We ran transition-state theory on r²SCAN+rVV10 on the etch step (*O)3Si(OH) + HF(g) + NH3(g) → (*O)2SiF(OH) + *OH + NH3(g) (HF breaking the Si-O back bond, with NH3 as the proton's relay) on α-quartz SiO₂(10-10) with 7.6 × 10¹⁴ vicinal silanols cm⁻² (lateral cell size: 1.31 nm²) (remark: this method missed its lab check on barriers; a higher saddle may lie on the way; a proton is already shared or passed in the adsorbed state; the products lie above the transition state) and found that its log10 of the rate constant in s⁻¹ for passage from the adsorbed state through the TS at 25 °C is -15.8, its log10 of the rate constant in s⁻¹ for passage from the adsorbed state through the TS at 250 °C is -3.4 and its log10 of the rate constant in s⁻¹ for passage from the adsorbed state through the TS at 600 °C is 3.3.
When the etch step (*N)2(*NH)SiF + HF(g) + iPrOH(g) → (*N)2SiF2···*NH2 + CH3(CH(CH3)(OH))(g) (HF adding across the Si-N back bond (to *NH), with iPrOH as the proton's relay) on β-Si3N4(0001) with 6.0 NH2 and 6.0 NH per nm² (1.50 nm² cell) is calculated with transition-state theory on HSE06-D3(BJ)//r²SCAN+rVV10 (remark: r2SCAN+rVV10 missed its lab check on barriers; the products lie above the transition state), the lg(k/s⁻¹) at 25 °C, reactant already adsorbed is -8.9, the lg(k/s⁻¹) at 250 °C, reactant already adsorbed is 0.3 and the lg(k/s⁻¹) at 600 °C, reactant already adsorbed is 5.2.